DFT results

| crystal | symmetry | case | theory | remark | phonon thermal conductivity κph in the direction where it is highest, from the Boltzmann equation with r2SCAN+U at 300 K [W m-1 K-1] | average κL at 300 K without isotope scattering (r2SCAN+U, phonon BTE) [W m-1 K-1] | r2SCAN+U phonon thermal conductivity in the a direction at 300 K from Boltzmann transport theory [W m-1 K-1] | lattice contribution to the thermal conductivity along b at 300 K (Peierls–Boltzmann equation, r2SCAN with a Hubbard U correction) [W m-1 K-1] | κL along c at 300 K (r2SCAN+U, phonon BTE) [W m-1 K-1] |
|---|---|---|---|---|---|---|---|---|---|
| Ni4MnO5 | R-3m, No. 166 | temperature: 300 | r²SCAN+U | without scattering by spins | 22.47 | 22.80 | 22.19 | 22.19 | 22.47 |